With r²SCAN, we obtain for a near-interface O vacancy complexed with 2 H atoms at o-Hf₀.₅Zr₀.₅O₂(100)/a-Al₂O₃ (within non-crystalline Al₂O₃, 0.0 Å from interface no. 1) (remark: one site in one model; the passivant doesn't stay bonded at the defect; a nearby site is lower; a lower state of another sort isn't counted; its depth differs with its charge; the same calculation in HSE06 missed its lab check) an E_t − E_V (+4/+2, o-Hf₀.₅Zr₀.₅O₂) of 1.95 eV.
With HSE, we obtain for an H atom in an interstitial position near the boundary between orthorhombic Hf₀.₅Zr₀.₅O₂(100) and amorphous SiO₂ (distance to interface 1 = 1.8 Å, in a-SiO₂, CN(O) = 1 at q = +1, CN(Si) = 1 at q = -1) (remark: one site in one model; a metastable level; the H stays a proton, with its electrons on the stack's own atoms; this method missed its lab check) an E_t − E_V (+1/0, o-Hf₀.₅Zr₀.₅O₂) of 5.05 eV, a trap depth ε(+1/0) below the o-Hf₀.₅Zr₀.₅O₂ CBM of 0.51 eV, an E_t − E_v (+1/0), a-SiO₂ of 5.57 eV, a trap depth below the conduction band of amorphous SiO₂, +1/0 transition of 1.90 eV, an E_t − E_V (0/-1, o-Hf₀.₅Zr₀.₅O₂) of 2.34 eV and a trap depth ε(0/-1) below the o-Hf₀.₅Zr₀.₅O₂ CBM of 3.23 eV.